With r2SCAN+rVV10, we obtain for hexamethyldisilazane (HMDS) adsorbed on the bare Pd(111) surface (molecular adsorbate, areal density 0.95 nm⁻²) a shortest bond from adsorbate H to surface Pd of 2.07 Å, a largest change in C-H bond length on adsorption of 0.022 Å and a largest change in N-H bond length on adsorption of 0.011 Å.